Computed values

rMS-RPBEl predicts that RhCo2Ni in Pmm2, #25 (remark: doubtful: it includes the strain energy of another functional's geometry) has a formation energy of 0.02 eV/atom.